Calculated properties

| Formula | Symmetry | Case | Theory | Smallest boron–nitrogen separation at maximum stress between atoms that were neighbours at zero strain [Å] | Maximum B–N bond length at peak stress (bonds as defined in the unstrained crystal) [Å] |
|---|---|---|---|---|---|
| BN | P63mc | wurtzite structure, in tension along [0001], other stresses relaxed | DFT (r2SCAN) | 1.55 | 1.78 |